Compound & Case & Functional & Remark & Binding energy of occupied level 16 (counted from the highest, with levels of like energy grouped) [eV] \\
\hline
gaseous CF3CHFCF3 & name: 1,1,1,2,3,3,3-heptafluoropropane & G0W0@ωB97X-D3(BJ)//ωB97X-D3(BJ) & not checked against measurements & 39.1 \\